At the PET-OMat-S (machine-learned potential) level, Mo2RhNi5 (Amm2) shows a G_VRH of 89.04 GPa, a VRH Young's modulus of 236.4 GPa, a Poisson's ratio (Hill) of 0.328, an isotropic aggregate VP of 5.910 km s⁻¹, a S-wave velocity of the polycrystalline material of 2.993 km s⁻¹ and a θD from elastic constants of 432.9 K.
At the MACE-MPA-0 (machine-learned potential) level, Ti4InN3 (P6_3/mmc) shows a G_VRH of 113.2 GPa, a VRH Young's modulus of 284.7 GPa, a C11 of 343.4 GPa, a C12 of 106.6 GPa, a C13 of 123.1 GPa and a C33 of 369.8 GPa.
At the MACE-MPA-0 (machine-learned potential) level, Pt5PbP (P4/mmm) shows a G_VRH of 40.46 GPa, a VRH Young's modulus of 113.3 GPa, a C11 of 234.1 GPa, a C12 of 186.3 GPa, a C13 of 146.8 GPa and a C33 of 273.4 GPa.
According to PET-MAD-S 1.6 (machine-learned potential), LiAlSe2 (Aem2) has a G_VRH of 19.26 GPa, a VRH Young's modulus of 49.20 GPa, a maximum zone-centre vibrational frequency of the computational cell of 432.6 cm^-1, an energy per atom referenced to the I-42d atomic arrangement of 51.20 meV/atom, a Poisson's ratio (Hill) of 0.277 and an isotropic aggregate VP of 4.280 km s⁻¹.
According to PET-OMat-S (machine-learned potential), VNi3AlGa (P4mm) has a G_VRH of 62.08 GPa, a VRH Young's modulus of 166.1 GPa, a Poisson's ratio (Hill) of 0.338, an isotropic aggregate VP of 5.852 km s⁻¹, a S-wave velocity of the polycrystalline material of 2.896 km s⁻¹ and a θD from elastic constants of 421.5 K.
At the MACE-MPA-0 (machine-learned potential) level, In2B6N5P3 (P3m1) shows a G_VRH of 37.16 GPa, a VRH Young's modulus of 105.1 GPa, a C11 of 243.7 GPa, a C12 of 209.3 GPa, a C13 of 120.1 GPa and a C33 of 470.3 GPa.
At the PET-MAD-S 1.6 (machine-learned potential) level, RbLiSiF6 (P312) shows a G_VRH of 16.71 GPa, a VRH Young's modulus of 43.03 GPa, a C11 of 56.51 GPa, a C12 of 21.59 GPa, a C13 of 21.24 GPa and a C33 of 63.10 GPa.
At the PET-MAD-S 1.6 (machine-learned potential) level, Hf3Pd2Pb3 (P-62m) shows a G_VRH of 33.45 GPa, a VRH Young's modulus of 90.63 GPa, a C11 of 160.7 GPa, a C12 of 74.33 GPa, a C13 of 81.86 GPa and a C33 of 140.6 GPa.